First-principles data

| crystal | symmetry | system | functional | width W of the frontier d bands [eV] | strongest hopping in the frontier d bands [eV] | spread of the frontier d orbitals' levels [eV] |
|---|---|---|---|---|---|---|
| Cr2O3 | R-3c | bands: r2scan | r2SCAN | 2.33 | 0.371 | 0.24 |